A neutral O monovacancy in LaLuCu2O2Se2 in P4mm, tetragonal (relative to the pure elements, supercell of 32 atoms) was studied in SevenNet-0 (machine-learned potential), where its defect formation enthalpy ΔH_f equals 5.46 eV.
Within PBEsol, neutral interstitial Mo in MoSn3S4Te4 in Cm, monoclinic (relative to the pure elements, supercell of 24 atoms) is found to have a defect formation enthalpy ΔH_f of -0.22 eV.
A neutral H interstitial in InGaAl3P5 in Cm, monoclinic (relative to the pure elements, supercell of 30 atoms) was studied in r2SCAN, where its defect formation enthalpy ΔH_f equals 1.95 eV.
A neutral S-on-Se antisite in Pb4SSeTe2 in Pm (32-atom cell, from the pure elements) was studied in HSE06 (remark: doubtful: it includes the strain energy of another functional's geometry), where its defect formation enthalpy ΔH_f equals 0.21 eV.
Within MACE-MPA-0 (machine-learned potential), a neutral P monovacancy (site 4 of 8) in InGa6AlP8 in P1, triclinic (relative to the pure elements, supercell of 32 atoms) is found to have a defect formation enthalpy ΔH_f of 1.90 eV.
Within r2SCAN, a neutral Al interstitial in LaIrAl6 in P4/mmm (32-atom cell, from the pure elements) is found to have a defect formation enthalpy ΔH_f of 0.56 eV.
A neutral Zr monovacancy in ZrPd6Zn in P4/mmm, tetragonal (relative to the pure elements, supercell of 32 atoms) was studied in optPBE-vdW (remark: doubtful: it includes the strain energy of another functional's geometry), where its defect formation enthalpy ΔH_f equals 4.65 eV.
A neutral O monovacancy in CaLu2O4 in Fd-3m, cubic (relative to the pure elements, supercell of 28 atoms) was studied in r2SCAN+rVV10, where its defect formation enthalpy ΔH_f equals 7.07 eV.
Neutral interstitial Ba in Ba4PtO6 in R-3c, rhombohedral (relative to the pure elements, supercell of 44 atoms) was studied in LDA (remark: doubtful: it includes the strain energy of another functional's geometry), where its defect formation enthalpy ΔH_f equals 2.19 eV.
Within MS-PBEl, a neutral Au monovacancy (site 1 of 4) in Au4Ag5InSn2 in P3m1, trigonal (relative to the pure elements, supercell of 48 atoms) (remark: doubtful: it includes the strain energy of another functional's geometry) is found to have a defect formation enthalpy ΔH_f of 0.71 eV.
Within revTPSS, a neutral Mo monovacancy (site 3 of 3) in WMo3S2Te6 in Cm, monoclinic (relative to the pure elements, supercell of 24 atoms) (remark: doubtful: it includes the strain energy of another functional's geometry) is found to have a defect formation enthalpy ΔH_f of 3.29 eV.
Within TPSS, a neutral Sb-on-Ga antisite (site 3 of 6) in Ga6PAs4Sb in Pmm2, orthorhombic (relative to the pure elements, supercell of 24 atoms) (remark: doubtful: it includes the strain energy of another functional's geometry) is found to have a defect formation enthalpy ΔH_f of 2.38 eV.
A neutral Ir monovacancy (next to 10 Ir and 2 Ta) in TaIr7 in Fm-3m, cubic (in the tantalum-rich limit, using a cell of 32 atoms) was studied in LDA (remark: doubtful: it includes the strain energy of another functional's geometry), where its defect formation enthalpy ΔH_f equals 2.92 eV.
A neutral Nb-on-Zr antisite (site 1 of 2) in HfZr2NbN4 in I-4m2, tetragonal (relative to the pure elements, supercell of 32 atoms) was studied in PET-MAD-S 1.6 (machine-learned potential), where its defect formation enthalpy ΔH_f equals 1.62 eV.
Within HSE06, a neutral Hf monovacancy (13-fold site) in Hf3ZrRh2 in P4/mmm, tetragonal (relative to the pure elements, supercell of 24 atoms) (remark: doubtful: it includes the strain energy of another functional's geometry) is found to have a defect formation enthalpy ΔH_f of 2.48 eV.
Within PBEsol, a neutral Al interstitial in Y2ScNiCu2Al3 in Amm2 (36-atom cell, from the pure elements) is found to have a defect formation enthalpy ΔH_f of 1.20 eV.
Within LDA, a neutral N interstitial in Cu6Zn5Ge in P2/m (24-atom cell, from the pure elements) (remark: doubtful: it includes the strain energy of another functional's geometry) is found to have a defect formation enthalpy ΔH_f of 1.29 eV.
Within optB88-vdW, a neutral In monovacancy in Ag12In6Sn in R-3, rhombohedral (relative to the pure elements, supercell of 38 atoms) (remark: doubtful: it includes the strain energy of another functional's geometry) is found to have a defect formation enthalpy ΔH_f of -0.20 eV.
A neutral Mg vacancy in MgZrRhCu in F-43m (32-atom cell, from the pure elements) was studied in PET-OMat-S (machine-learned potential), where its defect formation enthalpy ΔH_f equals 2.25 eV.
Within HSE06, a neutral As vacancy (site 2 of 2) in Ca3YHf2As6 in C2/m (36-atom cell, from the pure elements) (remark: doubtful: it includes the strain energy of another functional's geometry) is found to have a defect formation enthalpy ΔH_f of 1.37 eV.
Within PET-MAD-S 1.6 (machine-learned potential), a neutral C interstitial in CaPt6B2 in P-31m, trigonal (relative to the pure elements, supercell of 27 atoms) is found to have a defect formation enthalpy ΔH_f of 2.42 eV.
A neutral Cu vacancy (site 2 of 2) in NiCu2Si in I-4m2 (32-atom cell, from the pure elements) was studied in r2SCAN, where its defect formation enthalpy ΔH_f equals 0.59 eV.
Within PBEsol, a neutral C-on-As antisite in Ti4C2AsP in P-6m2 (32-atom cell, from the pure elements) is found to have a defect formation enthalpy ΔH_f of 3.20 eV.
A neutral Hf-on-Ni antisite in HfNiGe2 in P4/nmm, tetragonal (relative to the pure elements, supercell of 32 atoms) was studied in N12 (remark: doubtful: it includes the strain energy of another functional's geometry), where its defect formation enthalpy ΔH_f equals 0.95 eV.